DFT results

[r2SCAN ΔSCF] monoclinic HfO2 in P2_1/c, No. 14, strontium-tantalum pair (Sr_Hf–Ta_Hf), charge -1, atom: Sr with 7 O at 2.28 to 2.46 Å, part of the defect (remark: such values missed their lab check, which had only other elements): Sr 3d core-level binding energy shift relative to substitutional Sr on the Hf site in charge state -2 = 0.32 eV, initial-state component of the Sr 3d XPS chemical shift, referenced to strontium substituting for hafnium in the -2 charge state = 0.31 eV, core-hole screening contribution to the Sr 3d binding-energy shift with respect to substitutional Sr_Hf with charge -2 = 0.01 eV